According to HSE06, the (311) face of PtIn2 [Fm-3m] (9.6 Å thick) has a work function of 4.36 eV.

At the WC level, the (10-10) face of Sc3Ru3Ge2Si [P-62m] (17.9 Å thick) shows a work function of 3.70 eV.

At the LDA level, the (110) face of NbMo [Pm-3m] (6.8 Å thick) shows a work function of 4.81 eV.

At the r2SCAN level, the (010) surface of MoPAs [Cmc21] (17.2 Å film) shows a work function of 4.84 eV.

According to PBEsol, the (010) surface of Fe2CoNi3 [Cmmm] (20.9 Å film) has a work function of 4.81 eV.

According to BEEF-vdW, a thin (010)-oriented layer of Ag2SnSe3 (approximately 13 Å thick, {110} in cubic notation, with sulfur replacing the outermost selenium) has a work function of 5.34 eV.

According to r2SCAN, a thin (111)-oriented layer of Y2FeGa6 (approximately 15 Å thick, indexed in the ordered unit cell, with In on the outermost Ga sites) has a work function of 4.29 eV.

According to vdW-DF3-opt2, the (110) surface of ZrPd2In [P4/mmm] (4.8 Å film) has a work function of 4.32 eV.

At the PBEsol level, the (10-10) face of Zr2Fe3Si [P63/mmc] (12.8 Å thick) shows a work function of 3.83 eV.

At the r2SCAN level, the (001) face of NbNi3 [Pmmn] (13.5 Å thick) shows a work function of 4.25 eV.

At the r2SCAN level, the (10-10) face of Ni3Cu5In4 [P-3m1] (11.1 Å thick) shows a work function of 4.45 eV.

At the HISS+SOC level, the (11-20) face of NaZr2AsTe2 [R-3m] (5.9 Å thick) (remark: doubtful: this k-mesh is coarse for a metal) shows a work function of 3.99 eV.

At the r2SCAN level, the (101) surface of Zr3NbPd2 [P4/mmm] (12.7 Å film) shows a work function of 3.87 eV.

At the HSE06 level, the (10-10) face of V5Cr [P63/mmc] (12.8 Å thick) shows a work function of 4.09 eV.

According to optPBE-vdW, a sheet of CoPtSe4 [P2/m] (2 layers) has a work function of 5.66 eV.

At the LDA level, the (10-10) face of IrPt2 [P-3m1] (21.5 Å thick) shows a work function of 5.82 eV.

At the r2SCAN level, a Cl dopant on a F site (Cl(F)) in a sheet of TiF (sublattice concentration 1/18) shows a work function of 4.09 eV.

According to r2SCAN, the (110) face of CuZnBi [F-43m] (8.7 Å thick) (remark: doubtful) has a work function of 3.78 eV.

According to HSE06, the (100) face of CoPd3 [I4/mmm] (3.8 Å thick) has a work function of 4.53 eV.

At the r2SCAN level, the (100) surface of SrZnRhSn2 [P4/nmm] (6.9 Å film) shows a work function of 3.80 eV.

At the PBEsol level, the (10-10) face of YCuPb [P63mc] (3.9 Å thick) shows a work function of 4.22 eV.

According to LDA, a thin (0001)-oriented layer of Fe2Co3 (approximately 10 Å thick, {111} in cubic notation, with nickel replacing the outermost iron) has a work function of 5.32 eV.

At the r2SCAN level, the (100) face of ZrNb2C2 [Immm] (6.4 Å thick) shows a work function of 3.34 eV.

According to PBEsol, the (110) face of Hf2PdCu [P4/mmm] (4.6 Å thick) has a work function of 4.06 eV.